Calculated properties

At the HSE03 level, simple hexagonal silicon (space group P6/mmm) shows a calculated band gap of 0.00 eV. In experiments on Si (cubic, Fd-3m), the band gap is 1.11 eV. According to r2SCAN, ScLuO3 (space group R-3c) has a density of 6.630 g/cm^3, a mean nearest-neighbor separation of 2.021 Å, a lattice parameter along the a axis of 5.658 Å, a lattice parameter c of 14.52 Å and a mean Sc-site bond distance (CN = 3) of 1.974 Å.